Simulation summary

Calculations on a slab model of the monoclinic HfO2 (011) surface (P21/c, free-standing, 8 cation layers) (each surface carrying 1 added HCl per 37 Å²) with r²SCAN+rVV10 (remark: not checked against measurements) yield a bond length averaged over surface chlorine atoms attached to 1 cation of 2.38 angstrom, an average partial charge (Bader) on surface Cl attached to 1 cation of -0.67 e, an avg. bond length of surface O (CN = 3) of 2.10 angstrom, an average net atomic charge (Bader) of surface oxygen with 3 cation neighbors of -1.30 e, a ⟨dM–OH⟩ for surface μ_2-OH of 2.17 angstrom and an average Bader charge on surface OH groups coordinated to 2 metal atoms of -0.67 e.
With r²SCAN+rVV10, we obtain for a slab model of the tetragonal ZrO2 (112) surface (P42/nmc, free-standing, 8 cation layers) (indices w.r.t. 3.6×3.6×5.2 Å cell, O swapped for 2 Cl on both sides, 1× per side per 37 Å²) (remark: not checked against measurements; it may have no barrier to the lower form; only metastable) a bond length averaged over surface chlorine atoms attached to 1 cation of 2.44 angstrom, an average partial charge (Bader) on surface Cl attached to 1 cation of -0.66 e, an avg. bond length of surface O (CN = 3) of 2.09 angstrom and an average net atomic charge (Bader) of surface oxygen with 3 cation neighbors of -1.29 e.
With r²SCAN+rVV10, we obtain for a slab model of the tetragonal Hf0.5Zr0.5O2 (001) surface (P42/nmc, free-standing, 6 cation layers) (indices based on a 3.6 × 3.6 × 5.2 Å unit cell, alternating Hf/Zr layers, 1 substitution(s) of 2 Cl for one O per 26 Å² on each side) (remark: not checked against measurements; the film left that phase as it relaxed, and what it became depends on the search) a bond length averaged over surface chlorine atoms attached to 1 cation of 2.39 angstrom, an average partial charge (Bader) on surface Cl attached to 1 cation of -0.63 e, an avg. bond length of surface Cl (CN = 2) of 2.61 angstrom, an average net atomic charge (Bader) of surface chlorine with 2 cation neighbors of -0.66 e, an avg. bond length of surface O (CN = 3) of 2.12 angstrom and an average net atomic charge (Bader) of surface oxygen with 3 cation neighbors of -1.27 e.
Calculations on a free-standing (11-20) film of 10 cation layers cut from wurtzite (P63mc) ZnO (with 1 HCl taken up on each face per 29 Å² cell) with r²SCAN+rVV10 (remark: not checked against measurements) yield a bond length averaged over surface chlorine atoms attached to 1 cation of 2.23 angstrom, an average partial charge (Bader) on surface Cl attached to 1 cation of -0.64 e, an avg. bond length of surface O (CN = 3) of 1.88 angstrom, an average net atomic charge (Bader) of surface oxygen with 3 cation neighbors of -1.23 e, a ⟨dM–OH⟩ for surface μ_3-OH of 2.02 angstrom and an average Bader charge on surface OH groups coordinated to 3 metal atoms of -0.65 e.